{"formula": "Cu1 Mg2 O8 V2", "sg": "P21/c, #14", "xc": "r2SCAN+U+rVV10", "elastic shear modulus [GPa]": 63, "Young modulus [GPa]": 160}